Task: estimate the transition-state theory on optB88-vdW//r2SCAN+rVV10 result for phenylphosphonic acid adsorbed on amorphous SiO2 with 4.1 OH per nm² (1.45 nm² cell, gas at 10 Pa) (remark: not checked against measurements; one patch of a glass that a learned potential made; the slab has a lower form).
Answer: base-10 logarithm of the equilibrium fractional coverage of the intact adsorbate at 250 °C, without reactions 0.0